Relaxed structures from a DFT study of Al on Zr's site next to Ca on Zr's site in ZrO2 (P21/c)

They can include metastable forms, forms that only their symmetry keeps from distorting, and reference structures, such as a clean host or a free molecule. Many lattices were held, and may come from another functional. Learned potentials proposed many of the starting structures, and made any amorphous part.

A supercell with the defect (1 Al, 1 Ca, 96 O and 46 Zr atoms, charge -3), relaxed in r2SCAN:
144
Lattice="-4.2917 -10.4497 -5.2508 4.2917 -10.4497 5.2508 -11.1685 5.2249 5.2802" pbc="T T T"
Zr -3.382 -10.285 -3.757
O -4.954 -9.112 -2.762
O -4.48 -6.58 -2.5
O -4.519 -11.759 -2.448
O -2.587 -4.446 -1.882
O -2.579 -14.754 -1.833
O -2.612 -9.574 -1.83
O -7.769 -9.518 -1.81
Zr -6.074 -10.668 -1.505
Zr -5.995 -5.382 -1.497
Zr -3.825 -13.283 -1.109
Zr -3.803 -8.069 -1.115
Zr -8.943 -8.03 -1.086
O -2.103 -17.373 -0.779
O -7.281 -12.153 -0.762
O -2.104 -12.162 -0.795
O -12.37 -6.956 -0.787
O -2.073 -6.984 -0.814
O -7.237 -6.904 -0.769
O -0.236 -19.834 -0.211
O -5.405 -14.387 -0.113
O -0.209 -14.418 -0.147
O -10.5 -9.176 -0.116
O -5.39 -9.165 -0.119
O -0.235 -9.188 -0.127
O -10.545 -3.967 -0.111
O -0.207 -3.986 -0.126
O -5.465 -3.975 -0.036
O -4.942 -11.718 0.144
O -10.046 -6.491 0.138
O -4.871 -6.493 0.13
O -3.057 -13.969 0.787
O -8.184 -8.717 0.825
O -3.044 -8.748 0.797
O -13.373 -3.528 0.81
O -8.224 -3.488 0.822
O -2.956 -3.519 0.874
Zr -1.319 -2.296 1.035
Zr -1.346 -18.084 1.114
Zr -6.502 -12.851 1.125
Zr -1.33 -12.842 1.116
Zr -11.629 -7.631 1.114
Zr -6.462 -7.586 1.114
Zr -1.333 -7.604 1.105
Zr -11.65 -2.406 1.105
Zr -6.464 -2.392 1.101
Zr -4.229 -15.457 1.533
Zr 0.913 -15.453 1.546
Zr -9.39 -10.227 1.534
Zr -4.263 -10.226 1.529
Zr 0.888 -10.229 1.524
Zr -9.396 -5 1.542
Zr 0.912 -4.986 1.514
Zr -4.212 -4.927 1.499
Zr -4.264 0.235 1.525
O -2.544 -16.607 1.849
O -2.618 -11.391 1.842
O -7.684 -11.333 1.842
O -2.528 -6.127 1.837
O -7.697 -0.888 1.843
O -12.759 -6.105 1.861
O -7.68 -6.109 1.854
O -2.574 -0.881 1.878
O -0.729 -14.382 2.425
O -5.816 -14.338 2.513
O -10.951 -9.117 2.517
O -5.83 -9.101 2.518
O -0.668 -9.069 2.503
O -10.966 -3.883 2.526
O -0.617 -3.876 2.524
O -5.821 1.358 2.506
O -0.283 -11.672 2.635
O -5.815 -3.861 2.554
O -5.348 -17.009 2.754
O -10.492 -11.809 2.773
O -5.368 -11.795 2.769
O -10.457 -6.574 2.771
O -5.354 -6.56 2.776
O -0.181 -6.552 2.753
O -10.489 -1.336 2.758
O -5.356 -1.329 2.777
O -8.629 -14.775 3.435
O -3.478 -14.777 3.435
O -3.489 -9.534 3.422
O 1.715 -9.516 3.392
O -8.625 -4.319 3.442
O -8.632 0.925 3.424
O -8.63 -9.559 3.455
O -3.484 -4.325 3.459
Zr -6.919 -15.903 3.74
Zr -1.775 -10.666 3.727
Zr -1.757 -5.429 3.726
Zr -12.084 -0.21 3.74
Zr -6.941 -0.199 3.738
Zr -12.058 -10.68 3.759
Zr -6.932 -10.686 3.767
Zr -12.059 -5.454 3.754
Zr -6.912 -5.439 3.755
Ca 0.597 -13.127 4.123
Zr 0.5 -8.07 4.126
Zr -9.892 -13.352 4.179
Zr -4.677 -13.283 4.161
Zr -9.819 -8.054 4.175
Zr -4.693 -8.055 4.165
Zr -9.837 -2.821 4.17
Zr -4.692 -2.83 4.177
Zr -9.879 2.459 4.19
O -8.125 -12.2 4.449
O -2.989 -12.159 4.46
O 2.544 -11.907 4.5
O -8.11 -6.926 4.497
O -2.975 -6.923 4.463
O -8.122 -1.701 4.474
O -1.105 -9.123 5.109
O -6.252 -9.184 5.154
O -6.261 -3.961 5.169
O -10.938 -11.778 5.406
O -5.786 -11.726 5.389
O -0.716 -11.616 5.408
O -10.916 -6.51 5.373
O -5.784 -6.505 5.432
O -0.628 -6.467 5.376
O -10.919 -1.288 5.412
O -5.79 -1.267 5.402
O -10.619 3.737 5.66
O -3.9 -8.734 6.048
O 1.232 -8.73 6.043
O -9.07 -3.493 6.048
O -8.964 1.625 6.045
O -9.07 -8.7 6.093
O -3.936 -3.502 6.089
Zr -2.193 -7.605 6.349
Zr -7.38 -7.566 6.444
Zr -7.365 -2.395 6.388
Zr -5.112 -10.216 6.801
Zr -5.155 -5.017 6.835
O -8.526 -11.371 7.049
O -8.545 -6.058 7.144
O -3.415 -6.127 7.097
O -8.556 -0.923 7.132
O -6.676 -9.068 7.777
O -6.76 -3.9 7.792
O -6.275 -6.465 8.114
Al -7.894 -5.301 8.824
